Simulation summary

* La2CoNiO6 in R-3, +3.6% shear strain between [11-20] and [1-100]: DFT (PBEsol) density of states within about 0.2 eV of the Fermi level 0.636 states/eV per atom, spin polarisation near the Fermi level -55.09 %, largest spin moment on one atom 0.919 μB